First-principles data

According to SG4, Ta₃NbCo₄Ge₄ in P-43m has a V/N of 15.0 Å³/atom.

According to r2SCAN+rVV10, ordered Si₀.₅Ge₀.₂₅Sn₀.₂₅ in P-4m2 has an E_f of 0.13 eV per atom.

At the HSE06 level, Sc₆LiCd₂Ga₃ in Immm shows a V/N of 19.9 Å³/atom.

According to PET-OMat-S (machine-learned potential), Cr₂Sn in I4/mmm has an E_f of 0.31 eV per atom.

At the r2SCAN level, Na3LiH4Se4 in P1 shows an avg. distance from Na to its 12 NNs of 3.293 Å.

According to HSE06, Sr2AgSi in Amm2 has an electronic DOS in a window of about ±0.2 eV centered on the Fermi energy of 0.517 states/eV per atom and an average band velocity magnitude at EF of 3.943 10⁵ m/s.

At the HSE06 level, CsRbK₂Zn₂O₄ in Amm2 shows a calculated energy band gap of 3.24 eV.

At the HSE06 level, InB₄P₃As₂ in R3m (at 6 GPa) shows a V/N of 14.0 Å³/atom.

At the HSE06 level, Sr₂GaO₄ in I4/mmm (on the lattice of Sr2AlO4) (remark: doubtful: the average over energy may be far from the value at the Fermi level itself, and can even change the other way) shows an electronic DOS in a window of about ±0.2 eV centered on the Fermi energy of 0.900 states/eV per atom.

According to MACE-MPA-0 (machine-learned potential), MoMn4 in I4/m has a Voigt–Reuss–Hill shear modulus of 62.29 GPa, a VRH Young's modulus of 157.8 GPa, an elastic stiffness c11 of 202.1 GPa, an elastic stiffness c12 of 46.60 GPa, an elastic stiffness c13 of 94.17 GPa and an elastic stiffness c33 of 143.2 GPa.

At the r2SCAN level, TiTa₃Nb₂N₆ in R32 shows an ab-plane electron-phonon resistivity at 300 K of 46.51 micro-ohm cm, a phonon-limited resistivity along the c axis at 300 K of 23.09 micro-ohm cm, a total EPC strength λ of 0.359 and a mean free path le of conduction electrons at 300 K of 5.927 nm.

At the r2SCAN level, Sc₃AlO in Pm-3m shows a V/N of 16.7 Å³/atom.

At the r2SCAN level, CoNi₂ in I4/mmm (-1% biaxial strain in the (001) plane) shows an electronic DOS in a window of about ±0.2 eV centered on the Fermi energy of 0.809 states/eV per atom, an average band velocity magnitude at EF of 4.018 10⁵ m/s, a spin polarization near EF of -64.16 %, a largest atomic spin magnetic moment of 1.973 Bohr magnetons, a ΔE vs. the undeformed cell of 2.146 meV per atom and a mean in-plane stress σ∥ (positive = tensile) of -3.431 GPa.

At the SevenNet-0 (machine-learned potential) level, SrNiCu₂ in R-3m shows a Voigt–Reuss–Hill shear modulus of 24.76 GPa, a VRH Young's modulus of 65.30 GPa, an elastic stiffness c11 of 148.3 GPa, an elastic stiffness c12 of 69.53 GPa, an elastic stiffness c13 of 16.26 GPa and an elastic stiffness c33 of 83.08 GPa.

At the MS2 level, Ti₄AuZnC₂ in P-6m2 (remark: doubtful: the average over energy may be far from the value at the Fermi level itself, and can even change the other way) shows an electronic DOS in a window of about ±0.2 eV centered on the Fermi energy of 0.630 states/eV per atom.

According to MACE-MPA-0 (machine-learned potential), AuAg4Sn in C2/m (remark: without LO-TO splitting) has a highest-frequency Γ mode without LO–TO splitting of 128 cm-1.

At the r2SCAN level, NbV2Al in I4/mmm shows an E_f of -0.14 eV per atom.

According to N12, ordered Ga₀.₅Al₀.₅P in R3m (-0.75% biaxial strain in the (0001) plane) has a minimum optical phonon frequency ω_min at the Γ point (imaginary modes negative) of 85.77 cm-1.

According to PET-OMat-S (machine-learned potential), tribarium diantimonide in P-3m1 has a minimum optical phonon frequency ω_min at the Γ point (imaginary modes negative) of 56.68 cm-1, a mean κ_lat (T = 300 K) of 0.718 W/mK, a κ_lat ⊥ c at 300 K of 0.726 W/mK, a phonon thermal conductivity along the c-axis at 300 K of 0.703 W/mK and a κl,avg (300 K, no isotope scattering) of 0.719 W/mK.

According to SCAN, Na₂SrPbI₆ in R3 has a hole conductivity effective mass (directional harmonic mean) of 1.780 m0.

According to PBEsol, Ti₂Pt₂TlSb in I-42d (remark: without LO-TO splitting) has a highest-frequency Γ mode without LO–TO splitting of 256 cm-1.

According to PBEsol+D3(BJ), GaAlN2 in P4/mmm (+2% biaxial strain in the (100) plane) has a calculated min. direct gap of 1.989 eV.

At the HSE06 level, TiNb₃CN₃ in Pm-3m shows an E_f of -1.13 eV per atom.

According to PBEsol, VTaO₅ in C2/c has a minimum optical phonon frequency ω_min at the Γ point (imaginary modes negative) of 37.03 cm-1.

According to r2SCAN, MgY3N in Pm-3m has a V/N of 23.2 Å³/atom.

At the PET-OMat-S (machine-learned potential) level, Ga₂AlBAs₄ in P3m1 shows an E_f of -0.12 eV per atom.

At the MACE-MPA-0 (machine-learned potential) level, MgCu₂SnTeSe₃ in Cm shows an E_f of -0.47 eV per atom.

According to r2SCAN, Hf₂Zr₄TiVN₄ in Imm2 has a density of 8.239 g/cm³, an average nearest-neighbor distance of 2.153 Å, a lattice parameter along the a axis of 6.404 Å, a b-axis lattice constant of 7.695 Å, a cell parameter along the c axis of 7.171 Å and an avg. distance from Ti to its 3 NNs of 2.095 Å.

According to mBJ, ordered Mg₀.₇₅Hg₀.₂₅O in C2/m has an electron effective mass of 0.39 m0.

At the PET-MAD-S 1.6 (machine-learned potential) level, Hg₃SSe₂ in Cmc2₁ shows a V/N of 28.5 Å³/atom.

At the HSE06 level, ordered NbGa₀.₅Al₁.₅ in R-3m shows an electronic DOS in a window of about ±0.2 eV centered on the Fermi energy of 0.489 states/eV per atom.

According to TASK, VTaNb in P3m1 has a calculated energy band gap of 0.00 eV.